Computed values

(10-10)-oriented Sc3Ir2Co surface in P-3m1, 3.9 Å thick film; HISS; density of electronic states g(E) within roughly 0.2 eV on either side of the Fermi level: 0.329 states/eV per atom; spin polarisation in the vicinity of the Fermi level: 12.04 %; maximum spin magnetic moment on a single atom: 1.759 μB
In5As3S3 in Pm, Sn substituting for In (next to 4 As), 1 in 15; SevenNet-0 (machine-learned potential); energy of substitution: 0.45 eV